Calculated properties

| Crystal | Space group | Functional | Result |
|---|---|---|---|
| ErPdGa2 | #63 | r2SCAN | average Bader charge of Er 1.60 e; average Bader charge of Pd -1.16 e; average Bader charge of Ga -0.22 e |
| Fe2NiPt | #47 | r2SCAN | average Bader charge of Fe 0.55 e; average Bader charge of Ni -0.18 e; average Bader charge of Pt -0.92 e |
| Ni5Pd4 | #139 | r2SCAN | average Bader charge of Ni 0.21 e; average Bader charge of Pd -0.26 e |
| PtZn5 | #189 | r2SCAN | average Bader charge of Pt -1.13 e; average Bader charge of Zn 0.23 e |
| PtGeS4 | #10 | r2SCAN+rVV10 | average Bader charge of Pt 0.55 e; average Bader charge of Ge 1.40 e; average Bader charge of S -0.49 e |
| CaNi4Cu8 | #139 | r2SCAN | average Bader charge of Ca 1.39 e; average Bader charge of Ni -0.24 e; average Bader charge of Cu -0.06 e |
| TiPd6Au2 | #12 | r2SCAN | average Bader charge of Ti 1.64 e; average Bader charge of Pd -0.14 e; average Bader charge of Au -0.40 e |
| Sc2CoCu | #123 | r2SCAN | average Bader charge of Sc 1.46 e; average Bader charge of Co -1.45 e; average Bader charge of Cu -1.47 e |